Simulation summary

formula; system; functional; remark; ΔE_rxn (separated reactants → adsorbed products) [eV]
clean TiN(100); reaction HfCl4 → HfCl3* + Cl*, 1.16 nm² cell; rev-vdW-DF2//r²SCAN+rVV10; not checked against measurements; -1.76